DFT results

Q: What does r2SCAN+rVV10 give for polar orthorhombic (Pca2_1) Hf0.5Zr0.5O2, La on 6.25% of cation sites, Ce on 3.12% of cation sites, compensating O vacancies on 1.56% of O sites (cell relaxed to zero stress, single Zr15Hf14La2CeO63 SQS, all units switched together via the tetragonal structure) (remark: not checked against measurements; the tetragonal structure is distorted)?
A: The energy barrier for polarization reversal is 49.7 meV per formula unit, the energy of the switched state referenced to the as-built state, dopants staying on the same sites is 34.5 meV per formula unit and the half of the polarisation reversal 2P_s along the c-axis is 45.1 μC/cm2.

Q: What does DD-r2SCAN give for a Si vacancy (VSi) in zircon-type ZrSiO4 (M_tot = 0 μ_B at q = -2, M_tot = 1 μ_B at q = -3, metastable state at q = -3) (remark: one charge is never the lowest (negative U); such values missed their lab check)?
A: The E_rel (q = -2, from the q = -3 geometry) is 1.04 eV, the Huang-Rhys parameter for charge state -2, from the relaxed geometry of charge state -3 is 25, the effective mode energy in charge state -2, one-dimensional -2/-3 configuration coordinate is 34 meV, the E_rel (q = -3, from the q = -2 geometry) is 0.96 eV, the Huang-Rhys parameter for charge state -3, from the relaxed geometry of charge state -2 is 25 and the effective mode energy in charge state -3, one-dimensional -2/-3 configuration coordinate is 31 meV.

Task: estimate the r2SCAN molecular dynamics result for a recoil event initiated on the nitrogen sublattice of BN (F-43m) (32.6 eV PKA bonded to 4 B, 184-atom supercell, 0 K, recoil along [0.75 0.4 1], 54° from the direction to a bonded neighbor, impact parameter 0.9 Å relative to the N atom 2.4 Å ahead, single trajectory).
Answer: excess potential energy over the defect-free crystal at t = 27.35 fs 25.66 eV, excess potential energy over the defect-free crystal at t = 38.51 fs 25.31 eV, excess potential energy over the defect-free crystal at t = 58.91 fs 22.56 eV, excess potential energy over the defect-free crystal at t = 86.69 fs 23.02 eV and excess potential energy over the defect-free crystal at t = 130.15 fs 20.95 eV

Task: estimate the PBEsol on rescaled r2SCAN geometries result for an additional O atom in a-Ti47N33O20 (one simulated sample, most stable site, local environment of Ti at 1.97, 1.98, 2.08 and 2.19 Å, neglecting zero-point motion) (remark: not checked against measurements; the glass itself settled at a site, which makes this unsure; a most stable site has a host atom moved to another place, and a lower one may have been missed; a learned potential made the glass).
Answer: solution energy per atom at the most stable site relative to triplet O2 gas -5.05 eV

Task: estimate the rev-vdW-DF2 result for solid Fe(C6H6O)(CO)3 (C6H6O has SMILES C=c1ccoc1=C) (P2/c molecular crystal with 4 formula units in the primitive unit cell) (remark: this method missed its lab check on differences between like compounds; this functional's sublimation energies depend on the pseudopotentials).
Answer: static sublimation energy without vibrational contributions 80.6 kJ/mol, enthalpy change on sublimation at 298 K 75.2 kJ/mol, intermolecular cohesive energy (molecules fixed in their crystal conformation) 81.5 kJ/mol and negative of the intramolecular strain energy in the crystal -0.9 kJ/mol

Q: What does ωB97X-D3(BJ) give for the reaction of RuOF4 with SiHCl3 to form RuO(SiCl3)F3 and HF in the gas phase?
A: The entropy of activation at 298 K and 1 bar (singlet pathway, from separated reactants) is -164.0 J/(mol K) and the ΔZPE‡ (singlet, relative to separated reactants) is -5.8 kJ/mol.

Task: estimate the RPBE//r2SCAN+rVV10 result for the reaction HCl(g) → HCl(surface, split or whole) on rearranged form of hydroxylated tetragonal SrTiO3(001), SrO-ended, with OH that bridge two Sr and lattice OH, after adsorbing 1.7 HCl per nm² (1.21 nm² cell) (remark: not checked against measurements; a rebuilt layer, which a real surface needn't reach).
Answer: cumulative average reaction energy up to this coverage, starting from zero -1.51 eV and avg. reaction energy, initial coverage 0.8 nm⁻², final coverage as stated -1.47 eV

Task: estimate the ωB97X-D3(BJ) result for the gas-phase protonolysis TS for Ni(CH2CHCH2)2 + CH3SH → Ni(CH2CHCH2)(CH3S) + CH3CHCH2 (on the singlet surface).
Answer: H-C distance (forming bond) 1.45 angstrom and Mayer's bond order for the nascent hydrogen-carbon bond 0.42

Task: estimate the r2SCAN+rVV10 result for the reaction O-H* + SiH3(NiPr2) → O-SiH3* + HNiPr2 (first ligand exchange) on hydroxylated m-ZrO2(-111) (2.3 terminal OH, 2.3 bridging OH and 2.3 H2O per nm²) (1.33 nm² surface cell) (remark: other bonds change too).
Answer: new Si-O bond length in the product 1.66 angstrom

Task: estimate the r2SCAN+rVV10 result for the band of the bend of OH bonded to Si (mixed with the Si-O stretch of OH bonded to Si; motion of the slab's own bonds; the higher in wavenumber of 2 such; one mode per cell) at the reacting site before the step O-SiMe3* + AlMe2(OiPr) → O-AlMe(OiPr)* + SiMe4 (earlier: SiMe3(NMe2) binds at O-H and loses NMe2 as HNMe2) on α-cristobalite SiO2(101) with 4.9 single silanols per nm² (1.6 nm² cell) (remark: such values missed their lab check in r2SCAN+rVV10).
Answer: ω_harm 981 cm^-1

Q: What does PBEsol (partly with r2SCAN force constants) + T-matrix and Boltzmann transport give for a substitutional Cr impurity at the In site (CrIn) in InAs (defect charge +1, spin moment 2 μB, concentration 1·10²⁰ cm⁻³, neglecting scattering by free electrons and holes) (remark: the same calculation in r2SCAN missed its lab check on dopants that give free carriers; the defect's scattering is probably a little low; leaves out scattering by the defect's spin or reorientation; the host's gap nearly or wholly closes in this functional; sensitive to a small gap between the defect's levels)?
A: The lattice thermal conductivity at 300 K with a boundary scattering length of 20 nm is 2.60 W/(m·K), the lattice thermal conductivity at 300 K with a boundary scattering length of 100 nm is 5.01 W/(m·K) and the lattice thermal conductivity at 300 K with a boundary scattering length of 1000 nm is 9.17 W/(m·K).

Task: estimate the rev-vdW-DF2 result for O ingress at the Si-terminated (111) face of CoSi2 (most weakly bound atom of a 10.1 atoms/nm² O adlayer (5 per cell), the rest remaining adsorbed, from its most stable subsurface site within 2.58 Å of the surface to its most stable site at a depth of 2.58–5.16 Å) (remark: not checked against measurements; the thin clean slab is slightly more stable with its upper planes slid; the layer reconstructs the surface, and other reconstructions may be lower; metastable, as a structure with a displaced host atom lies over 1 eV lower; the saddle leads to a state with a displaced host atom; not the effective barrier, as the route passes a lower minimum that would trap the atom).
Answer: transition-state energy relative to the initial state, excluding zero-point energy 0.82 eV